First-principles data

Q: What does r2SCAN+U shifted to the HSE06 gap give for Na3CeI6 (C2)?
A: The refractive index at long wavelengths is 1.76, the electronic permittivity is 3.11, the refractive index at 589 nm is 1.80, the birefringence at long wavelengths is 0.011, the birefringence at 589 nm is 0.012 and the Abbe number is 34.

Task: estimate the r2SCAN meta-GGA result for Ga3AlN4 (Cm).
Answer: rms displacement at 298 K (N, a) 0.060 Å, rms displacement at 298 K (N, b) 0.060 Å and rms displacement at 298 K (N, c) 0.060 Å

Task: estimate the r2SCAN+rVV10 and r2SCAN result for AgInP$_2$Se$_6$ (P$\bar{3}$1c).
Answer: hole polaron mass 2.1 m_e

Q: What does HSE06 + spin-orbit coupling give for Ba$_2$Mg$_2$Sb$_3$ (C2/m)?
A: The undoped Seebeck coefficient (300 K) is -4 μV/K.

Q: What does r2SCAN meta-GGA give for Sc$_5$Te$_2$ (Cmcm)?
A: The electrons outside the atoms per formula unit is 0.32.

Task: estimate the r2SCAN meta-GGA result for melt-quenched amorphous W$_{63}$Zr$_{29}$N$_8$ (at.%) (remark: a learned potential made the glass; the density missed its lab check).
Answer: Young's modulus 138.021 GPa, mean coordination by solid-angle shells 12.073 and mean bond length by solid-angle shells 2.936 Å

Task: estimate the r2SCAN+U result for Ag$_3$CuF$_7$ (Cc).
Answer: theoretical least direct gap 0.36 eV

Task: estimate the r2SCAN meta-GGA result for Ba$_4$CaAg (P4/mmm).
Answer: mean Bader charge (Ba) 0.52 e, mean Bader charge (Ca) -0.61 e and mean Bader charge (Ag) -1.48 e

Q: What does r2SCAN + spin-orbit coupling give for Hf$_8$Ti$_2$FeSb$_5$ (I422)?
A: The orbital moments (spins along c, Ti) is -0.003 μB, the orbital moments (spins along a, Hf) is -0.010 μB and the orbital moments (spins along a, Ti) is -0.001 μB.

Task: estimate the r2SCAN meta-GGA result for Bi$_{14}$MoO$_{24}$ (P1).
Answer: hole Frohlich coupling 6.02

Q: What does r2SCAN meta-GGA give for the 193Ir Mössbauer spectrum of Sm5Ir2 (C2/c)?
A: The quadrupole splitting (Ir) is 3.60 mm/s, the field gradient Vzz (Ir) is 22.0 ×10²¹ V/m² and the field gradient's asymmetry (Ir) is 0.61.

Task: estimate the r2SCAN with HSE06 band edges result for a barium self-interstitial in BaPd(PO$_4$)$_2$ (C2/m) (μ$_i$ fixed by the host's decomposition phases) (remark: further charges may be stable).
Answer: formation energy with Fermi level at valence band top (charge +2) 0.56 eV